Computed values

Formula; Symmetry; Case; Functional; Remark; Result; observed
rhombohedral Mg2Pb2SnS5; R3m; -1.2% uniaxial strain parallel to [0001]; MACE-MPA-0 (machine-learned potential); -; lowest optical phonon at the zone centre (negative if imaginary) 30.00 cm⁻¹; -
trigonal CaMg2Sb2; P-3m1; (0001) in-plane biaxial strain of +3%, no out-of-plane cell relaxation; LDA; -; "energy relative to the unstrained cell 15.59 meV/atom; mean in-plane stress, positive in tension 3.193 GPa"; -
tetragonal CaWSe4; I41/a; -; HLE17; -; mean electron mass 0.92 electron masses; -
rhombohedral Al2PAs; R-3m; -; GFN1-xTB (tight binding); -; "shear modulus (Hill average) 37.57 GPa; Young's modulus (Hill average) 98.64 GPa; elastic constant C11 134.7 GPa; elastic constant C12 59.27 GPa; elastic constant C13 69.94 GPa; elastic constant C33 122.9 GPa"; -
orthorhombic Ca4Ag3AuP4; Imm2; -; r2SCAN; -; "lattice constant a 4.309 Å; lattice constant b 15.56 Å; lattice constant c 7.453 Å; density 5.348 g/cm³; mean distance to the nearest neighbour 2.700 Å"; -
rhombohedral SrSn2Sb2; R-3m; -; PET-OMat-S (machine-learned potential); -; volume 39.4 Å³ per atom; -
PdO2; P63mc; -; PET-OMat-S+D3(BJ) (machine-learned potential); -; "lowest optical phonon at the zone centre (negative if imaginary) 35.49 cm⁻¹; mean lattice thermal conductivity at 300 K 179.7 W/(m K); lattice thermal conductivity across the c axis at 300 K 267.9 W/(m K); lattice thermal conductivity along the c axis at 300 K 3.335 W/(m K); mean lattice thermal conductivity at 300 K with a single isotope of each element 220.1 W/(m K)"; -
monoclinic Be3ZnSeTe3; Pm; (100) biaxial strain, ε = +1%; HSE06; -; lowest optical phonon at the zone centre (negative if imaginary) 58.68 cm⁻¹; -
Hf3TiPd2; P4mm; -; PBEsol; -; bulk modulus 149 GPa; -
orthorhombic Cr3B4; Immm; -; SevenNet-l3i5 (machine-learned potential); without LO-TO splitting; top optical phonon 911 cm⁻¹; -
rhombohedral YSc2N; R-3m; -; MACE-MPA-0 (machine-learned potential); -; energy of formation -0.90 eV per atom; -
6H-ZnS; -; -; r2SCAN; -; energy of formation -1.00 eV per atom; ZnS (phase not stated): formation enthalpy -202.9 kJ/mol (298 K)